1. hydroxylated monoclinic HfO$_2$($\bar{1}$11) surface (2.3 terminal OH/nm², 2.3 bridging OH/nm²), surface Hf atom (bonded to 6 O, and to O of the adsorbate; 1.9 Å below the adsorbate-free surface's top heavy atom) beside the adsorbed product of the step O-Hf(NEt2)3* + H2O → O-Hf(NEt2)2(OH)* + HNEt2 (earlier: Hf(NEt2)4 binds at O-H and loses NEt2 as HNEt2), areal coverage of 0.76 per square nanometer: r2SCAN ΔSCF on r2SCAN+rVV10 geometries (remark: its lab check passed, but had no case like this; its calibration, in a metal, may not carry over; the product may have lower forms; less sure for a transition metal in a compound) Hf 4f7/2 XPS binding energy referred to the vacuum level of the surface before adsorption and calibrated to a single measured peak 21.31 eV
2. adsorbate-free Mo (110) facet, Hf atom (bonded to 4 O, and to Mo of the surface) of intact adsorbed Hf(OMe)4, areal coverage of 0.89 per square nanometer: r2SCAN ΔSCF on r2SCAN+rVV10 geometries (remark: its lab check passed, but had no case like this; its calibration, in a metal, may not carry over; less sure for a transition metal in a compound) E$_B$(Hf 4f7/2) (E$_F$ = 0, calibrated to one experimental line) 15.16 eV
3. low-cristobalite SiO$_2$ (101) facet terminated by single silanols at 4.9/nm², Hf atom (in C12H29HfO4; bonded to 4 O, and to 2 O of the surface) of reacted Hf(OiPr)4 (turned into C12H29HfO4 (with H from the slab, on O)), areal coverage of 0.61 per square nanometer: r2SCAN ΔSCF on r2SCAN+rVV10 geometries (remark: its lab check passed, but had no case like this; its calibration, in a metal, may not carry over; other products may be lower; less sure for a transition metal in a compound) Hf 4f7/2 XPS binding energy referred to the vacuum level of the surface before adsorption and calibrated to a single measured peak 21.43 eV
4. O-terminated TiN(111) (1 ML of O on the sites of the next N layer, with H on one third of the O atoms), Hf atom (in C6H18HfN3; bonded to 3 N, and to O of the surface) of the adsorbed product of the step O-H* + Hf(NMe2)4 → O-Hf(NMe2)3* + HNMe2, areal coverage of 1.08 per square nanometer: RPBE ΔSCF on r2SCAN+rVV10 geometries (remark: its lab check passed, but had no case like this; an idealized termination; its calibration, in a metal, may not carry over; the product may have lower forms; the hole is probably overscreened in this small cell; less sure for a transition metal in a compound) E$_B$(Hf 4f7/2) (E$_F$ = 0, calibrated to one experimental line) 15.91 eV
5. adsorbate-free Co (0001) facet, Hf atom (in Cl3Hf; bonded to 3 Cl, and to 2 Co of the surface) of the adsorbed product of the step HfCl4 → HfCl3* + Cl*, areal coverage of 1.19 per square nanometer: PBEsol ΔSCF on r2SCAN+rVV10 geometries (remark: its lab check passed, but had no case like this; its calibration, in a metal, may not carry over; the product may have lower forms; less sure for a transition metal in a compound) E$_B$(Hf 4f7/2) (E$_F$ = 0, calibrated to one experimental line) 15.54 eV
6. Si(100)-(2×1) with two F atoms per dimer, one at each end, Hf atom (bonded to 4 Cl, and to F of the surface) of intact adsorbed HfCl4, areal coverage of 0.85 per square nanometer: r2SCAN ΔSCF on r2SCAN+rVV10 geometries (remark: its lab check passed, but had no case like this; its calibration, in a metal, may not carry over; at best metastable, as a reacted form is lower; less sure, as electrons probably drifted into a level that the hole pulls down; less sure for a transition metal in a compound) Hf 4f7/2 XPS binding energy referred to the vacuum level of the surface before adsorption and calibrated to a single measured peak 23.35 eV
7. OH-terminated amorphous Al$_2$O$_3$ (7.2 OH nm⁻²), Hf atom (in C12H33HfN4; bonded to 4 N, and to O of the surface) of reacted Hf(NEtMe)4 (turned into C12H33HfN4 (with H from the slab, on O)), areal coverage of 0.45 per square nanometer: HSE06 ΔSCF on r2SCAN+rVV10 geometries (remark: its lab check passed, but had no case like this; one small patch, and a learned potential made the glass; the surface is metastable, as it has a lower form; its calibration, in a metal, may not carry over; other products may be lower; less sure for a transition metal in a compound) Hf 4f7/2 XPS binding energy referred to the vacuum level of the surface before adsorption and calibrated to a single measured peak 20.77 eV